DFT-r2SCAN predicts that Li diffusion by exchange with a vacancy in hexagonal Re (space group P6_3/mmc, no. 194) (substituting for Re, as a complex with a vacant Re site) has a Bader charge of Li in the lowest-energy configuration of 0.82 e, a μ(Li) in the lowest-energy state of 0 μ_B, a defect relaxation volume in the ground state of -6.8 Å³ and a closest Li-Re contact in the lowest-energy structure of 2.70 angstrom.

r2SCAN (VASP) predicts that lithium interstitial at an intrinsic-type stacking fault with (111) fault plane in cubic AlSb (space group F-43m, no. 216) (net charge +1 e) has a QTAIM charge of Li at the energetically most favorable site in the fault of 0.9 e, a minimum Li–Al separation for the most stable site within the fault of 2.897 angstrom, a net atomic charge of Li from Bader analysis, far from the fault of 0.9 e and a d_min(Li–Sb) far from the fault of 2.718 angstrom.

DFT-r2SCAN gives an additional lithium atom in the amorphous Ru50Zr50 matrix (initially placed in the largest voids and relaxed, averaged over sites) (remark: a learned potential made the glass) a Bader charge of Li at its equilibrium site of 0.82 e, a volume assigned to lithium at rest by Bader partitioning of the charge density of 3.1 Å³, a m_Li at the local minimum of 0 μ_B and a d_min(Li–X) at rest, X = any neighbouring atom of 2.50 angstrom.

DFT-r2SCAN gives a nearest-neighbor H_i–Li_Ga pair in β-Ga2O3 (charge -1, on the Ga site with 4 O at 1.84 to 1.87 Å, atom: Li with 4 O at 1.82 to 2.05 Å, part of the defect) a ground-state Bader charge of Li of 0.84 e.

DFT-r2SCAN predicts that an additional lithium atom in the amorphous W36Si14N50 matrix (initially placed in the largest voids and relaxed, averaged over sites) (remark: a learned potential made the glass) has a Bader charge of Li at its equilibrium site of 0.90 e, a volume assigned to lithium at rest by Bader partitioning of the charge density of 3.5 Å³, a m_Li at the local minimum of 0 μ_B and a d_min(Li–X) at rest, X = any neighbouring atom of 2.06 angstrom.

DFT-r2SCAN gives diffusion of interstitial Li in cubic NiSi2 (space group Fm-3m, no. 225) a Bader charge of Li in the lowest-energy configuration of 0.84 e, a μ(Li) in the lowest-energy state of 0 μ_B, a defect relaxation volume in the ground state of 8.3 Å³, a closest Li-Si contact in the lowest-energy structure of 2.42 angstrom and a closest Li-Ni contact in the lowest-energy structure of 2.68 angstrom.

DFT-r2SCAN gives interstitial Li in ZrB2 (space group P6/mmm) a net Bader charge of lithium of 0.76 e, a local magnetic moment on Li of 0 μ_B, a relaxation volume of 9.3 Å³, a nearest Li–B separation of 1.89 angstrom and a nearest Li–Zr separation of 2.05 angstrom.

DFT-r2SCAN predicts that an additional lithium atom in the amorphous Ta75Si25 matrix (initially placed in the largest voids and relaxed, averaged over sites) (remark: a learned potential made the glass) has a Bader effective charge of Li at the easiest hop's saddle, positive for electron loss of 0.79 e, an atomic volume of Li from Bader analysis, saddle point of the easiest hop of 2.7 Å³, a magnetic moment of Li at the saddle point of the jump with the lowest migration barrier of 0 μ_B and a dNN(Li) at the saddle point of the lowest-barrier hop of 2.30 angstrom.